Simulation summary

| Crystal | Symmetry | Case | Functional | Remark | Result |
|---|---|---|---|---|---|
| Cu2ZnSn0.25Ge0.75S4 | Pmn21, orthorhombic | randomly mixed alloy | r2SCAN | - | volume 19 Å³/atom |
| tetragonal ZnCuAgSiTe4 | I-4, tetragonal | Cu-on-Zn antisite, at the defect's most favorable μ limit | r²SCAN+rVV10 with HSE06 band edges | - | energy of formation for net charge 0 with the electron chemical potential at the VBM 0.31 eV; energy of formation for net charge -1 with the electron chemical potential at the VBM 0.35 eV |
| hexagonal AgLa3SiSe7 | P63, hexagonal | Se vacancy, Wyckoff 6c, x = 0.11, y = 0.59, z = 0.72, in the chemical potential limit that most favors the defect | r²SCAN with HSE06 band edges | further charges may be stable | defect formation energy at mid-gap 1.60 eV |
| (110)-oriented Cu3Au-type Ni3Mn surface | - | terminated by half a layer of Ni, with MnNi beneath | r2SCAN | - | surface energy σ 2.5 J/m2 |
| monoclinic ZrO2 | P21/c, monoclinic | F in an interstitial position adjacent to a N substitutional on O | HSE06 | N_O–F_i(+6) can rearrange into a lower defect; the host may rearrange around N_O–F_i(+6); N_O–F_i(+6) may not be converged; N_O–F_i can rearrange into a lower defect; F_i(+1) can rearrange into a lower defect; F_i can rearrange into a lower defect | binding energy E_b (> 0 is attractive) for Fermi level at the host's own trapped hole's level 1.60 eV |
| (11-2)-oriented monoclinic ScYGeO5 surface | C2/c, monoclinic | O-terminated, with O and O beneath, from the bulk band edges | r2SCAN | - | CBM depth below vacuum 2.5 eV |
| (001)-oriented orthorhombic K2SnCl4·H2O surface | Pnma, orthorhombic | terminated by half a layer of Cl, with H (out of HO), Sn, O (out of HO), H, half a layer of Cl, 2 K, 2 Cl, 2 Cl, 2 K, 2 Cl, H, HO, Sn, Sn, HO, H, 2 Cl and 2 K beneath, from the bulk band edges | HSE06 | - | ionisation energy 6.6 eV |
| (-111)-oriented triclinic AsS2 surface | P-1, triclinic | AsS-terminated, with S beneath | r²SCAN+rVV10 | - | calculated surface band gap 1.69 eV |